SnSc2C MAX phase / r2SCAN / K_0: 101 GPa
Y3Zr2Sb3 in P63/mcm / r2SCAN+rVV10 / K_0: 89 GPa